Simulation summary

Formula & Case & Method & Remark & Common logarithm of the rate coefficient for the reverse process (per second) at 250 °C & log10 of the reaction probability at 250 °C \\
\hline
bare Pt(111) & reaction Ru(tmm)(CO)3 → C7H5O3Ru* + H* (by C-H scission; Ru(tmm)(CO)3 = tricarbonyl(trimethylenemethane)ruthenium), 1.07 nm² cell, gas at 10 Pa & transition-state theory on rev-vdW-DF2//r2SCAN+rVV10 & this method missed its lab check on sticking probabilities; its electronic state is in doubt; with estimated vibrations & 6.5 & 0.0 \\